{"formula": "monoclinic ordered Hg₀.₅Zn₀.₅S", "sg": "Cm", "case": "-0.8% (001) biaxial strain", "xc": "r2SCAN meta-GGA", "lattice constant a [Å]": 13.16, "unit cell dimension b [Å]": 3.933, "lattice constant c [Å]": 11.51, "density [g/cm3]": 6.112, "average nearest-neighbor distance [Å]": 2.382, "minimum first-shell coordination distance d_min of Hg [Å]": 2.533}